{"formula": "Ba2HgO3", "sg": "R-3m", "xc": "r²SCAN, of the electrons alone", "refractive index anisotropy (Δn)": 0.186, "refractive index n": 1.929}
{"formula": "LiTl2YF6", "sg": "Fm-3m", "xc": "r²SCAN, of the electrons alone, at long wavelengths", "refractive index anisotropy (Δn)": 0.000, "refractive index n": 1.750}